With r2SCAN+rVV10, we obtain for Y4Rb3Sb3S12 (P-1, no. 2) a net spin moment of 0.0 Bohr magnetons per atom.

Calculations on KCuGaF6 (P4/nmm) with DFT (r2SCAN) yield a net spin moment of 0.0 Bohr magnetons per atom.

With DFT (r2SCAN), we obtain for Co2Fe3 (R-3m, no. 166) a net spin moment of 2.4 Bohr magnetons per atom.

Calculations on NaGe2MoO6 (P-1, no. 2) with DFT (r2SCAN) yield a net spin moment of 0.0 Bohr magnetons per atom.